Compound & Symmetry & Case & Theory & Average displacement of first-nearest-neighbor atoms away from the defect site [Å] & Largest displacement of a host atom [Å] \\
\hline
Ti3AuC & Cmcm & neutral Ti-on-Au antisite, 30-atom cell & r2SCAN & 0.000 & 0.063 \\
Sc2Co6B & No. 225 & neutral B-site vacancy, supercell size: 36 atoms & PBEsol & -0.181 & 0.181 \\
Mg7Sc & Fm-3m & neutral Sc vacancy, 64-atom cell & r2SCAN & -0.003 & 0.024 \\
Zr5Pb3As & P63/mcm & neutral Pb-on-Zr antisite (7-fold site), 36-atom cell & r2SCAN & 0.083 & 0.215 \\